At the PBE level, Ti₃Co₂PdGe₃ in Amm2 (remark: doubtful: it includes the strain energy of another functional's geometry) shows an energy of mixing from TiPdGe and TiCoGe in the P31m structure of 13.62 meV/atom.